Calculated properties

Na3Mn2PuSe6 (space group C2/m) / DFT (r2SCAN) / ρλ along the worst axis 251 ×10⁻¹⁶ Ω m² / current spin polarization 100 %
MnInAlS<sub>4</sub> (space group Imma) / DFT (r2SCAN) / compression modulus 84 GPa
RhGeO<sub>4</sub> (space group I4<sub>1</sub>md) / DFT (r2SCAN) / K/G 2.09 / longitudinal speed of sound 7.94 km/s / transverse speed of sound 4.29 km/s / mean sound speed 4.79 km/s / Debye temperature θ<sub>D</sub> 664 K / amorphous limit of the lattice thermal conductivity 2.0 W m⁻¹ K⁻¹
CrCo<sub>2</sub>Ir (space group Ama2) / DFT (r2SCAN) / density of states at the Fermi energy 0.62 per eV per atom
Sc3Bi2As (space group Fddd) / r²SCAN+rVV10 / V/N 24 Å3/atom
In<sub>6</sub>IBr<sub>5</sub> (space group C2/m) / r²SCAN+rVV10 / average Bader volume of In 29.7 Å³ / average Bader volume of I 47.1 Å³ / average Bader volume of Br 36.3 Å³
KPaOS<sub>2</sub> (space group P4/mmm) / r²SCAN shifted to the HSE06 gap / RI at 589 nm (polarization ⊥ c) 2.77 / RI at 589 nm (along c) 2.14
MnPdP (space group P4/nmm) / DFT (r2SCAN) / net magnetization 0.59 T / DOS spin polarization at E<sub>F</sub> -36 %
Mn2Pd6Ag (space group C2/m) / DFT (r2SCAN) / G 53.3 GPa / Young modulus 143 GPa / Poisson ratio 0.34 / density 10.4 g cm⁻³ / inverse volume compressibility 153 GPa / elastic anisotropy index Aᵁ 1.3
Sr<sub>4</sub>IrO<sub>6</sub> (space group R-3c) / hybrid DFT (HSE06) / calculated minimum direct band gap 1.45 eV
YScSeS (space group R3m) / DFT (r2SCAN) / Y 4d orbital occupancy per atom 2.2 / Sc 3d orbital occupancy per atom 2.0 / Sc 3d-band center vs. E<sub>F</sub> (occupied states) -2.90 eV / Se 4p orbital occupancy per atom 4.7 / Se 4p-band center vs. E<sub>F</sub> (occupied states) -4.59 eV / S 3p orbital occupancy per atom 4.6
Ba<sub>3</sub>Sn<sub>8</sub>Bi (space group P3m1) / DFT (r2SCAN) / electronic density of states N(E<sub>F</sub>) with SO coupling 0.56 per eV per atom